Calculated properties

Q: What does optB86b-vdW give for MgCu2 (Fd-3m)?
A: The elastic constant C33 is 135 GPa, the elastic constant C44 is 46.3 GPa and the elastic constant C66 is 46.3 GPa.
Experiment gives it a C44 of 42.3 GPa.

Q: What does SCAN give for rhombohedral germanium telluride?
A: The elastic constant C33 is 51.4 GPa, the elastic constant C44 is 36.0 GPa and the elastic constant C66 is 43.6 GPa.

Q: What does vdW-DF2 give for body-centered cubic potassium?
A: The elastic constant C33 is 4.4 GPa.

Task: estimate the optB86b-vdW result for Li (Im-3m).
Answer: elastic constant C33 14.5 GPa